Simulation summary

According to r²SCAN+rVV10, a 2D form of I6In2Zr (R-3) (1L) has an average distance from each atom to its closest neighbor of 2.974 Å, a geometric thickness (center to center of the outermost atoms) of 3.321 Å and a cell parameter a of 8.009 Å. At the PBEsol level, MoTaW2 (Fm-3m) (remark: without LO-TO splitting) shows a highest-frequency Γ mode without LO–TO splitting of 225 cm^-1. At the r²SCAN+rVV10 level, a neutral manganese-on-lithium antisite (site 2 of 2) in AgCl6Li2Mn (P1) (30 atoms per supercell) shows a net magnetic moment of the simulation cell (spin only) of 18 μB and a maximum local spin moment of 4.524 μB. At the MACE-MPA-0 (machine-learned potential) level, a silver dopant on a nickel site in L12 Ni3Sn (1/24 substitution) shows a substitution energy E_sub of 1.0 eV. At the r2SCAN level, the (100) surface plane of Co4Cu (I4/m) (8.2-Å-thick slab) shows a calculated band-gap energy of 0.0 eV. According to PBEsol, the (100) surface plane of Cd2HgTe3 (Pmn21) (9.2-Å-thick slab) has a surface formation energy of 0.2 J/m2. According to PBEsol, the (100) surface plane of CoIrTi6 (I4/mmm) (4.3-Å-thick slab) has a DOS near EF (about ±0.2 eV) of 1.269 states/eV per atom and a maximum local spin moment of 0.000 μB. At the r2SCAN level, the (100) surface plane of Sc2Te (C2/m) (15.0-Å-thick slab) shows a work function φ of 3.7 eV. According to PBEsol, a tantalum dopant on a titanium site (site 1 of 2) in GeO8Ti3 (P-4m2) (1/12 substitution) has a substitution energy E_sub of 0.9 eV. According to r²SCAN+SOC, the (100) surface of PtAuCuIn (I-4m2) (9.9 Å film) has a surface formation energy of 1.3 J/m2. According to PBEsol, a lead dopant on a gallium site in CGaV2 (P63/mmc) (1/8 substitution) has a DOS near EF (about ±0.4 eV) of 0.601 states/eV per atom. At the LDA level, Ag2RhCl6 (R-3) shows a lowest optical-branch frequency at the BZ center (negative for an imaginary mode) of 40.73 cm^-1.